First-principles data

transition-state theory on r2SCAN+rVV10 predicts that the reaction Ge-Se + HF → Ge-F + H-Se of one molecule with one Ge-Se bond in a-GeSe (for one 2.55 Å Ge–Se bond chosen for its low-energy transition state, attacked Ge coordinated by 2 Se, leaving Se by 2 Ge, Ge–Se–Ge angle 107°) (remark: not checked against measurements; a learned potential made the glass; the attacked bond doesn't fully break; no tunnelling or back reaction) has a pre-exponential factor including the ZPE term at 25 °C (log10 of the value in s⁻¹) of 14.4, a log10 of the rate constant in s⁻¹ from the pre-reaction complex at 400 °C of 8.6, a log10(r/s⁻¹) for the per-bond rate r at 400 °C and an equilibrium gas pressure of 1 bar of 4.4, a pre-exponential factor including the ZPE term at 400 °C (log10 of the value in s⁻¹) of 13.4, a log10 of the rate constant in s⁻¹ from the pre-reaction complex at 900 °C of 10.4 and a log10(r/s⁻¹) for the per-bond rate r at 900 °C and an equilibrium gas pressure of 1 bar of 5.2.